rearranged OH-bearing amorphous Al$_{2}$O$_{3}$ surface at an adsorbed HCl coverage of 0.9 nm⁻², 1.11 nm² cell
functional: r2SCAN+rVV10
remark: a rebuilt layer, which a real surface needn't reach; from a provisional projection; one patch of a glass that a learned potential made
mean H-O ICOHP for added H bonded to 1 O: -9.48 eV
mean H-O bond order (ICOBI) for added H bonded to 1 O: 0.77